Computed values

As2BaLi2 in P4/mmm by HSEsol → mass per unit volume 4.47 g/cm³, energy relative to competing phases 106 meV atom⁻¹
Cd3Tm in Cmcm, spin polarisation off by r²SCAN → mass per unit volume 9.28 g/cm³, electronic DOS g(EF) 0.382 per eV per atom
Ni9Sn in Cmmm by r²SCAN → mass per unit volume 9.47 g/cm³, energy relative to competing phases 27 meV atom⁻¹, atomization energy per atom 4.54 eV/atom, electronic DOS g(EF) 0.97 per eV per atom
ordered BiSbTe1.5Se1.5 in R3m by r²SCAN+rVV10 → mass per unit volume 6.86 g/cm³, energy relative to competing phases 2 meV atom⁻¹, atomization energy per atom 2.92 eV/atom
BaZrF6 in Cmme by PBE → mass per unit volume 4.58 g/cm³, energy relative to competing phases 13 meV atom⁻¹, atomization energy per atom 5.72 eV/atom
Os7PdReW in Amm2 by PBE → mass per unit volume 20.65 g/cm³, energy relative to competing phases 50 meV atom⁻¹, atomization energy per atom 7.89 eV/atom, electronic DOS g(EF) 0.58 per eV per atom
ordered Na0.5Li0.5FeS2 in P21 by r²SCAN → mass per unit volume 2.61 g/cm³, atomization energy per atom 3.90 eV/atom
Nb9Os3Ru4 in Pm-3m by PBE → mass per unit volume 11.56 g/cm³, energy relative to competing phases 16 meV atom⁻¹, atomization energy per atom 7.41 eV/atom, electronic DOS g(EF) 1.04 per eV per atom
LiO4Ti2 spinel by r²SCAN → mass per unit volume 3.75 g/cm³, energy relative to competing phases -14 meV atom⁻¹, atomization energy per atom 6.29 eV/atom, electronic DOS g(EF) 0.28 per eV per atom
ErVO4 (erbium orthovanadate) in I41/a by r²SCAN → mass per unit volume 6.80 g/cm³, energy relative to competing phases 23 meV atom⁻¹
AsFeNi in P4/nmm by PBE → mass per unit volume 8.16 g/cm³, atomization energy per atom 4.34 eV/atom, electronic DOS g(EF) 0.51 per eV per atom
BaCaH7Mn in P-421m by PBEsol → mass per unit volume 3.71 g/cm³
O'3-NaNiO2 in C2/m by r²SCAN+rVV10 → mass per unit volume 4.89 g/cm³, energy relative to competing phases -41 meV atom⁻¹, atomization energy per atom 4.38 eV/atom; vs experiment: density 4.72 g/cm³ (monoclinic low-temperature form)
beta-silver molybdate by r²SCAN → mass per unit volume 6.20 g/cm³, energy relative to competing phases -24 meV atom⁻¹, atomization energy per atom 4.54 eV/atom; vs experiment: density 6.18 g/cm³
GePtZr in P-62m by r²SCAN → mass per unit volume 11.54 g/cm³, energy relative to competing phases 111 meV atom⁻¹, atomization energy per atom 6.10 eV/atom, electronic DOS g(EF) 0.38 per eV per atom
Ba2O6ReZr in P4/mmm by r²SCAN → mass per unit volume 7.67 g/cm³, energy relative to competing phases 23 meV atom⁻¹, atomization energy per atom 6.38 eV/atom